First-principles data

monoclinic IGZO (InGaZnO₄) (P2/m), substitutional silver on the gallium site, Ga and Zn ordered in rows, charge -1, spin 1/2, about Cs symmetry, nucleus: O with 1 Ga at 1.90 Å, 2 Zn at 2.02 Å and 1 Ag at 2.15 Å, 2.15 Å from the atom with the most spin
functional: PBEsol on HSE06 geometries
remark: the sign means little, as η is near 1
quadrupolar coupling constant χ of oxygen-17: 1.42 MHz

monoclinic ZrO2 (P21/c), Cl on O's site, charge +2, spin 1/2, on the O site with 3 Zr at a mean 2.09 Å, about C1 symmetry, nucleus: O with 3 Zr at 2.06 to 2.15 Å, 2.66 Å from the atom with the most spin
functional: r²SCAN on HSE06 geometries
remark: this charge is never the stable one
quadrupolar coupling constant χ of oxygen-17: 0.67 MHz
net spin within the atom's Voronoi cell: 0.043 electrons

baddeleyite-type hafnium oxide, interstitial molybdenum, charge +3, spin 1/2, about C1 symmetry, nucleus: O with 1 Mo at 2.04 Å and 3 Hf at 2.17 to 2.18 Å, 2.04 Å from the atom with the most spin
functional: r²SCAN on HSE06 geometries
quadrupolar coupling constant χ of oxygen-17: 3.04 MHz
net spin within the atom's Voronoi cell: 0.056 electrons

corundum (alumina), interstitial nitrogen, charge +2, spin 1/2, about C1 symmetry, nucleus: O with 1 N at 1.37 Å and 3 Al at 1.97 to 2.15 Å, 1.37 Å from the atom with the most spin
functional: r²SCAN on HSE06 geometries
remark: a lower, rearranged state exists
quadrupolar coupling constant χ of oxygen-17: -12.4 MHz
net spin within the atom's Voronoi cell: 0.074 electrons

α-quartz silica (P3₂21), substitutional carbon on the oxygen site neighboring substitutional phosphorus on the silicon site, charge +1, spin 1, about C1 symmetry, nucleus: O with 2 Si at 1.61 to 1.62 Å, 2.7 Å from the atom with the most spin
functional: r²SCAN on HSE06 geometries
quadrupolar coupling constant χ of oxygen-17: -4.82 MHz
net spin within the atom's Voronoi cell: 0.038 electrons

monoclinic HZO (HfZrO₄) (Pc), substitutional copper on the hafnium site, polar orthorhombic phase, Hf and Zr in alternate (001) planes, charge 0, spin 3/2, about C1 symmetry, nucleus: O with 1 Cu at 1.96 Å and 2 Zr at 2.03 to 2.15 Å, 1.96 Å from the atom with the most spin
functional: r²SCAN on HSE06 geometries
remark: a lower, rearranged state exists
quadrupolar coupling constant χ of oxygen-17: -4.87 MHz
net spin within the atom's Voronoi cell: 0.206 electrons

bixbyite indium oxide, interstitial nitrogen, charge 0, spin 1/2, about C1 symmetry, nucleus: O with 4 In at 2.13 to 2.24 Å, 2.88 Å from the atom with the most spin
functional: r²SCAN on HSE06 geometries
quadrupolar coupling constant χ of oxygen-17: 1.56 MHz
net spin within the atom's Voronoi cell: 0.018 electrons

monoclinic gallium oxide, substitutional magnesium on the gallium site neighboring interstitial hydrogen, charge +1, spin 1/2, on the Ga site with 6 O at a mean 2.00 Å, about C1 symmetry, nucleus: O with 2 Ga at 1.82 Å and 1 Mg at 1.97 Å, 2.83 Å from the atom with the most spin
functional: r²SCAN on HSE06 geometries
quadrupolar coupling constant χ of oxygen-17: 5.02 MHz
net spin within the atom's Voronoi cell: 0.058 electrons

tetragonal hafnium silicate (HfSiO₄) (I4₁/amd), hafnium monovacancy neighboring interstitial hydrogen, charge 0, spin 1/2, about C1 symmetry, nucleus: O with 1 Si at 1.61 Å and 2 Hf at 2.13 to 2.27 Å, 2.73 Å from the atom with the most spin
functional: HSE
remark: this charge is never the stable one; the sign means little, as η is near 1
quadrupolar coupling constant χ of oxygen-17: -2.77 MHz
asymmetry parameter η: 0.93

zinc oxide (ZnO), substitutional gold on the zinc site, charge 0, spin 1/2, about Cs symmetry, nucleus: O with 4 Zn at 1.98 Å, 3.23 Å from the atom with the most spin
functional: HSE
quadrupolar coupling constant χ of oxygen-17: -0.45 MHz
asymmetry parameter η: 0.77
net spin within the atom's Voronoi cell: 0.009 electrons
N_s↑ − N_s↓ in the atom's PAW sphere: 0.001 electrons
integrated p spin density inside the atomic PAW sphere: 0.006 electrons